{"formula": "monoclinic Ge5S3Se3", "sg": "Cm", "xc": "r²SCAN", "remark": "doubtful: it includes the strain energy of another functional's geometry", "energy of mixing ΔE_mix (reference states: Ge5Se6 and Ge5S6, both in space group C2/m) [meV per atom]": 6.152}